Formula  System  Functional  Remark  Result
amorphous mixed oxide of indium, gallium and zinc in the atomic proportions 3:2:1  O atom (bonded to 2 In, 1 Ga and 1 Zn; 2.84 Å from the defect) at an O vacancy (charge 0; the missing O was bonded to 1 In, 1 Ga and 1 Zn; nearest metals In at 1.8 Å, Ga at 2.5 Å, Zn at 2.6 Å, Zn at 2.7 Å and In at 3.3 Å)  DFT (r2SCAN)  such values missed their lab check; a learned potential made the glass; it may ionize in a larger cell  ¹⁷O NMR quadrupolar coupling parameter C_Q -3.92 MHz; η (EFG) 0.38
As substituting for Si at the Σ3 (112)[1-10] symmetric tilt grain boundary in diamond-cubic Si  charge state +1, one solute atom per 1.45 nm²  DD-PBE0  not checked against measurements; no finite-size charge correction  impurity segregation energy from substitutional solution in bulk silicon, energetically most favourable site (negative if bound) -0.16 eV